Computed values

- TaC (Fm-3m, #225), unsupported (100) film with a thickness of 0.45 nm, made, 2-atomic-layer film with current flowing along [001] at 300 K: PBEsol on rescaled r2SCAN geometries (remark: not checked against measurements) ballistic conductance divided by width (Gb/W) 5.78 G₀/nm, ballistic conductance normalised to cross-sectional area 1.01 ×10¹⁵ S/m², ratio of ballistic conductance per cross-sectional area to that of the bulk 1.06, electrical conductivity normalized to the bulk value for the same constant relaxation time 0.812
- PtSi (Pnma, #62), unsupported (001) film with a thickness of 1.79 nm, made, 24 atomic layers thick, terminated on each side by Si 0.66 Å above the next Pt plane before relaxation, current in the [100] direction at 300 K: r2SCAN (remark: not checked against measurements) ballistic conductance divided by width (Gb/W) 7.95 G₀/nm, ballistic conductance normalised to cross-sectional area 0.345 ×10¹⁵ S/m², ratio of ballistic conductance per cross-sectional area to that of the bulk 0.756, electrical conductivity normalized to the bulk value for the same constant relaxation time 0.623
- Ru2Al3 (I4/mmm, #139), unsupported (001) film with a thickness of 1.43 nm, made, 10 atomic layers thick, terminated on each side by Al 1.26 Å above the next Ru plane before relaxation, current in the [110] direction at 300 K: PBEsol on rescaled r2SCAN geometries (remark: not checked against measurements) ballistic conductance divided by width (Gb/W) 9.00 G₀/nm, ballistic conductance normalised to cross-sectional area 0.489 ×10¹⁵ S/m², ratio of ballistic conductance per cross-sectional area to that of the bulk 0.945, electrical conductivity normalized to the bulk value for the same constant relaxation time 1.10
- MoSi2 (I4/mmm, #139), unsupported (101) film with a thickness of 1.19 nm, made, 12 atomic planes, both sides ending in Si 0.99 Å above the adjacent Mo plane as cut, ordered F overlayer adsorbed on the upper side at 7.4 atoms nm⁻², current in the [1-1-1] direction at 300 K: RPBE on rescaled r2SCAN geometries (remark: not checked against measurements) ballistic conductance per unit width at E − EF = -0.2 eV 3.53 G₀/nm, ballistic conductance per unit width at E − EF = -0.1 eV 3.52 G₀/nm, ballistic conductance per unit width at E − EF = +0.1 eV 3.36 G₀/nm, ballistic conductance per unit width at E − EF = +0.2 eV 2.78 G₀/nm
- Al3Sc (Pm-3m, #221), unsupported (110) film with a thickness of 1.3 nm, made, 9 atomic layers, Al-terminated on both sides, ordered O adlayer of 4.2 atoms/nm² on the top surface, T = 300 K, transport along [001]: PBEsol on rescaled r2SCAN geometries (remark: not checked against measurements) ballistic conductance divided by width (Gb/W) 7.82 G₀/nm, ballistic conductance normalised to cross-sectional area 0.467 ×10¹⁵ S/m², ratio of ballistic conductance per cross-sectional area to that of the bulk 0.800, electrical conductivity normalized to the bulk value for the same constant relaxation time 0.445, ballistic conductance relative to the clean film along the same crystal direction 0.747
- Mo (Im-3m, #229), unsupported (111) film with a thickness of 1.18 nm, made, 13 atomic layers thick, top surface covered by an ordered fluorine overlayer at 5.8 atoms nm⁻², T = 300 K, current ∥ [1-21]: PBEsol on rescaled r2SCAN geometries (remark: not checked against measurements) ballistic conductance per unit width at E − EF = -0.2 eV 6.91 G₀/nm, ballistic conductance per unit width at E − EF = -0.1 eV 7.17 G₀/nm, ballistic conductance per unit width at E − EF = +0.1 eV 7.42 G₀/nm, ballistic conductance per unit width at E − EF = +0.2 eV 5.44 G₀/nm
- CoSi (P2_13, #198), unsupported (100) film with a thickness of 1.75 nm, made, 32 atomic planes, top and bottom Co/Si-terminated and truncated 0.87 Å above the next Co/Si plane, ordered O adatoms on the top face at a coverage of 5.2 nm⁻², 300 K, in-plane transport along the better-conducting <100> axis: r2SCAN (remark: not checked against measurements; magnetic here, unlike the bulk, perhaps spuriously) ballistic conductance per unit width at E − EF = -0.2 eV 4.42 G₀/nm, ballistic conductance per unit width at E − EF = -0.1 eV 3.25 G₀/nm, ballistic conductance per unit width at E − EF = +0.1 eV 3.67 G₀/nm, ballistic conductance per unit width at E − EF = +0.2 eV 4.25 G₀/nm
- TaN (P-6m2, #187), unsupported (0001) film with a thickness of 0.72 nm, made, 5 atomic layers, Ta-terminated on both sides, ordered H adlayer of 6.7 atoms/nm² on the top surface, T = 300 K, transport along [1-100]: RPBE on rescaled r2SCAN geometries (remark: not checked against measurements; functionals differ widely on its moments) ballistic conductance divided by width (Gb/W) 4.71 G₀/nm, ballistic conductance normalised to cross-sectional area 0.501 ×10¹⁵ S/m², ratio of ballistic conductance per cross-sectional area to that of the bulk 12.1, electrical conductivity normalized to the bulk value for the same constant relaxation time 10.4, ballistic conductance relative to the clean film along the same crystal direction 0.577